First-principles data

initially clean asymmetric-dimer Si(100)-p(2×2) with HCl added to a coverage of 6.8 × 10¹⁴ cm⁻², recoil ejection of SiCl3 from the surface, entire SiCl3 fragment knocked perpendicularly away from the surface, initially held by 1 Si–Si bond with its Si atom 1.03 Å lower than the highest atom, lateral cell area 1.18 nm², 0 K | r2SCAN+rVV10 on r2SCAN geometries (remark: the same calculation in r2SCAN missed its lab check on differences between elements' cohesive energies) | neutral SiCl3 removal energy at frozen geometry 3.24 eV